Computed values

crystal	symmetry	system	method	ΔE_f [eV]
orthorhombic Ca27Po2S25	Immm, #71	neutral vacancy on the sulfur sublattice, sulfur-rich environment	r2SCAN	5.34
monoclinic titanium ruthenium germanide (Ti8Ru13Ge7)	Cm, #8	neutral vacancy on the titanium sublattice, titanium-rich environment	r2SCAN	0.06
orthorhombic lithium disilicate	Pbcn, #60	neutral vacancy on the oxygen sublattice, oxygen-rich environment	r2SCAN	5.65
TiMoN2	P63/mmc	neutral N vacancy, N-rich	r2SCAN	0.65